formula	symmetry	theory	theoretical VBM–CBM gap [eV]
Li2MgO2	Fdd2	HSE06	5.69